DFT results

Within PET-OMat-S (machine-learned potential), Ta$_4$NbFe in C2/m is found to have a S-wave velocity of the polycrystalline material of 1.891 km s⁻¹ and a Debye temperature from elastic constants of 247.2 K. Pb2Sn4Zn2SeS7 in P1 was studied in PET-OMat-S (machine-learned potential), where its S-wave velocity of the polycrystalline material equals 1.633 km s⁻¹ and its Debye temperature from elastic constants equals 180.8 K. Within PET-OMat-S (machine-learned potential), Gd$_2$Co$_2$B$_3$C in P1 is found to have a S-wave velocity of the polycrystalline material of 2.790 km s⁻¹ and a Debye temperature from elastic constants of 391.0 K. IrPtCo6Ni2 in Pm was studied in PET-OMat-S (machine-learned potential), where its S-wave velocity of the polycrystalline material equals 2.974 km s⁻¹ and its Debye temperature from elastic constants equals 431.2 K. MgHg4STeSe3 in Pm was studied in PET-MAD-S 1.6 (machine-learned potential), where its S-wave velocity of the polycrystalline material equals 1.402 km s⁻¹ and its Debye temperature from elastic constants equals 152.2 K. Within PBEsol, Ta$_2$Nb$_3$Te$_4$ in Cm is found to have a S-wave velocity of the polycrystalline material of 2.129 km s⁻¹ and a Debye temperature from elastic constants of 256.2 K. ZrMnZn$_2$Cu$_2$ in Imm2 was studied in PBEsol, where its S-wave velocity of the polycrystalline material equals 2.922 km s⁻¹ and its Debye temperature from elastic constants equals 403.2 K. Within MACE-MPA-0 (machine-learned potential), Fe2PtCoNi5 in Cm is found to have a S-wave velocity of the polycrystalline material of 3.042 km s⁻¹ and a Debye temperature from elastic constants of 444.3 K. Cu4Mg2SiGeSe7S in Pm was studied in PET-OMAD-S+D3(BJ) (machine-learned potential), where its S-wave velocity of the polycrystalline material equals 2.060 km s⁻¹ and its Debye temperature from elastic constants equals 251.7 K. Within PET-OMat-S (machine-learned potential), ordered CuMnGaSe$_{2.5}$S$_{0.5}$ in P1 (remark: not the ground state) is found to have a S-wave velocity of the polycrystalline material of 2.108 km s⁻¹ and a Debye temperature from elastic constants of 248.4 K. Bi$_2$SbAs$_5$Te$_6$ in Pm was studied in MACE-MPA-0 (machine-learned potential), where its S-wave velocity of the polycrystalline material equals 1.465 km s⁻¹ and its Debye temperature from elastic constants equals 156.8 K. ordered BaHf$_{0.5}$Zr$_{0.5}$Sn$_2$O$_7$ in C2 was studied in MACE-MPA-0 (machine-learned potential), where its S-wave velocity of the polycrystalline material equals 2.229 km s⁻¹ and its Debye temperature from elastic constants equals 290.5 K.